amorphous phase of La<sub>2</sub>Si<sub>2</sub>O<sub>7</sub>, reaction La-O + H2 → La-H + H-O of one molecule with one La-O bond, bond length 2.64 Å (representative site), attacked La bonded to 8 O, leaving O bonded to 1 Si and 3 La, angles to the bond 94°, 98° and 113°, prior to molecule arrival; r2SCAN+rVV10 (remark: a learned potential made the glass); attacked-La Bader charge 2.22 e; Bader charge on the leaving O atom -1.56 e